compound & symmetry & system & theory & remark & result \\
\hline
InY8Se4 & I4/m & - & HSE06 & - & average DOS within approximately ±0.4 eV of the Fermi level 0.484 states/eV per atom \\
Hf3Ti2C5 & C2/m & Ag substituting for Ti, 1 in 6 & OFR2 & - & average DOS within approximately ±0.4 eV of the Fermi level 0.247 states/eV per atom \\
Cu5Rh2 & C2/c & - & LDA & - & average DOS within approximately ±0.4 eV of the Fermi level 0.968 states/eV per atom \\
GaHf3C2 & P63/mmc & neutral interstitial N, 36 atoms/cell & PBEsol & - & average DOS within approximately ±0.4 eV of the Fermi level 0.256 states/eV per atom \\
AlCu3Nb2 & P63/mmc & neutral vacant Cu site, 36 atoms/cell & r2SCAN & - & average DOS within approximately ±0.4 eV of the Fermi level 0.790 states/eV per atom; spin polarisation in the vicinity of the Fermi level -38.34 %; net magnetic moment of the simulation cell (spin only) 10.43 μ_B; largest local spin magnetic moment μ_spin 0.647 μ_B \\
Ga3AgPt4Ca2 & P-4m2 & neutral native Ca interstitial, 40 atoms/cell & optB88-vdW & - & average DOS within approximately ±0.4 eV of the Fermi level 0.345 states/eV per atom \\
La2MnPt4Si3 & P-4m2 & neutral La vacancy, 30-atom cell & r2SCAN & not the ground state & average DOS within approximately ±0.4 eV of the Fermi level 0.530 states/eV per atom; spin polarisation in the vicinity of the Fermi level -2.48 %; net magnetic moment of the simulation cell (spin only) 12.69 μ_B; largest local spin magnetic moment μ_spin 4.085 μ_B \\
VLaN2 & P31 & - & LDA & - & average DOS within approximately ±0.4 eV of the Fermi level 0.586 states/eV per atom \\
PdTa2S6 & C2/m & substitutional vanadium impurity at the Ta site, 25% V doping & optB88-vdW & - & average DOS within approximately ±0.4 eV of the Fermi level 0.176 states/eV per atom \\
Cr2Rh3 & I4/mmm & neutral O interstitial, 25-atom cell & AM05 & - & average DOS within approximately ±0.4 eV of the Fermi level 0.969 states/eV per atom \\
Sn3GeSi2 & Cm & neutral Ge-on-Sn antisite (next to 1 Ge and 3 Sn), 36 atoms/cell & AM05 & - & average DOS within approximately ±0.4 eV of the Fermi level 0.082 states/eV per atom \\
In2ScTe4 & C2/m & - & LDA & - & average DOS within approximately ±0.4 eV of the Fermi level 0.455 states/eV per atom \\
BiPd2O4 & P-1 & - & PBEsol & - & average DOS within approximately ±0.4 eV of the Fermi level 0.238 states/eV per atom \\
Sc4CSe3 & Cmmm & neutral vacant Sc site (12-fold site), 32 atoms/cell & r2SCAN+SOC & - & average DOS within approximately ±0.4 eV of the Fermi level 0.323 states/eV per atom \\
Y6As2PS3 & P-1 & C substituting for S (site 2 of 2), 1 in 9 & HSE06 & - & average DOS within approximately ±0.4 eV of the Fermi level 0.230 states/eV per atom \\
Au6Si & P4/mmm & neutral Si vacancy, 28-atom cell & AM05 & - & average DOS within approximately ±0.4 eV of the Fermi level 0.296 states/eV per atom \\
CaLa3Se4 & Pm-3m & neutral La-on-Ca antisite, 32-atom cell & r2SCAN & - & average DOS within approximately ±0.4 eV of the Fermi level 0.532 states/eV per atom \\
Al4Pt2MoNb & Pmm2 & neutral vacant Mo site, 32 atoms/cell & r2SCAN & - & average DOS within approximately ±0.4 eV of the Fermi level 0.523 states/eV per atom \\
ZnCr4C2P & P-6m2 & substitutional Cd impurity at the Zn site, on 1 of 4 sublattice sites & HSE12 & - & average DOS within approximately ±0.4 eV of the Fermi level 0.194 states/eV per atom; spin polarisation in the vicinity of the Fermi level -42.96 %; net magnetic moment of the simulation cell (spin only) 44.92 μ_B; largest local spin magnetic moment μ_spin 2.718 μ_B \\
Sn8InCu4Au3 & P3m1 & neutral vacant Sn site (site 4 of 8), 48 atoms/cell & HSE06 & - & average DOS within approximately ±0.4 eV of the Fermi level 0.351 states/eV per atom \\
PtTe & R-3m & substitutional Mg impurity at the Pt site, 7.14% Mg doping & TASK & - & average DOS within approximately ±0.4 eV of the Fermi level 0.440 states/eV per atom \\
Al6CuNi3Pt2 & Cm & substitutional Ag impurity at the Pt site (next to 8 Al, 1 Cu, 4 Ni and 1 Pt), on 1 of 6 sublattice sites & r2SCAN+SOC & - & average DOS within approximately ±0.4 eV of the Fermi level 0.288 states/eV per atom \\
W5Ti2 & R-3m & substitutional Ta impurity at the W site (next to 6 Ti and 8 W), 5% Ta doping & MS-B86bl & - & average DOS within approximately ±0.4 eV of the Fermi level 0.861 states/eV per atom \\
Bi3La8Te4Se & R-3m & - & HSE06 & - & average DOS within approximately ±0.4 eV of the Fermi level 0.425 states/eV per atom \\